Q: What does r²SCAN+D4 give for a (11-20)-oriented surface of Ba4SSe3 (space group #166) (6.9 Å film)?
A: The ionization energy is 3.64 eV.

Task: estimate the GGA-PBEsol result for a (010)-oriented surface of PdCs2Te2 (space group #71) (12.3 Å film).
Answer: ionization energy 3.86 eV